Calculated properties

Formula, Space group, System, Functional, Remark, Change in volume [%]
Ge2HgS2Te, P-3m1, at 1.5 GPa, r²SCAN, -, -2.180
Mn7Pd9, I4/mmm, at 12 GPa, r²SCAN, not the ground state, -6.671
manganous sulfide, P4_2/mnm, under 7.5 GPa pressure, PBEsol, -, -14.45
Si7C5Ge2, R3m, under 4 GPa pressure, r2SCAN+rVV10, -, -4.261
BaAg2CuF8, I-4, under 10 GPa pressure, r²SCAN, -, -10.62
TiReS4, P-3m1, at 4 GPa, rev-vdW-DF2, -, -7.626
In3Al4P4As3, R3m, under 6 GPa pressure, HSE06, -, -6.737
Sc4RhAu2Ga, R-3m, under 1.5 GPa pressure, r²SCAN, -, -1.267
Ga7N2As3Sb2, R3m, at 0.5 GPa, r²SCAN, -, -0.675
BaLaTi2O6, P4/mmm, under 15 GPa pressure, r²SCAN, -, -6.637
WGeO4, P4/mmm, under 6 GPa pressure, r²SCAN, -, -2.376
Ru2Co3Si10, R-3m, under 5 GPa pressure, r²SCAN, -, -2.427
Ta5Mn4Ni, P4/mmm, at 16 GPa, r²SCAN, -, -5.615
FePdPt2Ni4, P-4m2, under 12 GPa pressure, PBEsol, -, -4.547
PdNi5Te6Se2, R3m, under 1.5 GPa pressure, r²SCAN, -, -1.656
IrAlO4, I4_1md, under 5 GPa pressure, r²SCAN, -, -1.843